DFT results

[rev-vdW-DF2] cyclo-CH(O)CH2CH2CHCHCH2CH2CH_ads at the Cu(111) surface: shortest O-Cu distance (adsorbate O, surface Cu) = 1.98 Å, shortest C-Cu distance (adsorbate C, surface Cu) = 2.06 Å, oxygen–carbon bond length in the adsorbate = 1.46 Å, r_max(C–C), adsorbate-internal bonds = 1.55 Å